Calculated properties

crystal, symmetry, method, remark, result
Sr9Sn3N2, #164, HSE06, "without scattering by electrons or spins, k-mesh untested; metallic, and in good metals electrons carry most of the heat; the lattice part leaves out scattering by electrons, so may be too high", "BTE-calculated a-axis lattice thermal conductivity κ_L at T = 300 K at the HSE06 level 1.26 W/m-K; lattice contribution to the thermal conductivity along b at 300 K (Boltzmann transport, HSE06 hybrid functional) 1.26 W/m-K; c-axis lattice thermal conductivity at 300 K from the Boltzmann transport equation with HSE06 1.08 W/m-K; mean lattice contribution to the thermal conductivity at 300 K with all elements monoisotopic (Boltzmann equation, HSE06) 1.20 W/m-K; κ_L along the highest-κ_L direction (BTE, HSE06, 300 K) 1.26 W/m-K"
Y4TeS5, #12, r2SCAN, -, "κ_lat along the a axis at 300 K from the phonon Boltzmann equation in r2SCAN 3.36 W/m-K; κ_L along b at 300 K (r2SCAN, phonon BTE) 6.11 W/m-K; c-axis phonon thermal conductivity κ_ph at T = 300 K (Boltzmann transport equation, r²SCAN meta-GGA) 2.38 W/m-K; cutoff MFP giving half of the total lattice thermal conductivity at 300 K by the BTE with the r2SCAN meta-GGA 26.2 nm; average lattice thermal conductivity κ_L at 300 K without isotope scattering (Boltzmann transport equation, r2SCAN) 3.82 W/m-K; proportion of heat-carrying phonon scattering due to four-phonon interactions in an r2SCAN BTE calculation at 300 K 6.0 %"
Ba2CaRh, #12, r2SCAN+rVV10, -, atomic volume 42.0 Å³/atom
LiLuTeS, #156, r2SCAN, -, crystal density 5.55 g cm⁻³; decomposition energy ΔE_d (compound minus competing phases) 42 meV/atom; atomisation energy per atom 4.52 eV atom⁻¹
Sr4CaSi3, I4/mcm, r2SCAN, -, elastic shear modulus 26 GPa; Young's modulus (Y) 63 GPa
InAsSe, #62, Boltzmann equation in r2SCAN+rVV10, -, "Wigner coherence term as a fraction of the total lattice thermal conductivity at 300 K (r2SCAN, Boltzmann transport) 1.49 %; κ_ph anisotropy ratio (max/min, 300 K, r2SCAN-BTE) 11.78; lattice thermal conductivity along the least conductive direction at 300 K (BTE, r2SCAN) 0.93 W/m-K; ⟨Γ/ω⟩ (phonon BTE, r2SCAN, 300 K) 1.38 %; direction-averaged lattice contribution to the thermal conductivity at 300 K from Boltzmann transport theory at the r2SCAN level 5.35 W/m-K"
Hf3Zr5N8, #164, "r2SCAN, quasi-harmonic to first order", -, α_V/3 at 300 K (r2SCAN) 6.0 10⁻⁶/K; average linear thermal expansion coefficient from 300 to 1000 K calculated with r2SCAN 7.1 10⁻⁶/K; average Grüneisen parameter at 300 K (r2SCAN) 1.73; r2SCAN thermal pressure coefficient at 300 K 4.63 MPa/K
KNaO, #129, r2SCAN, -, formation energy -1.28 eV atom⁻¹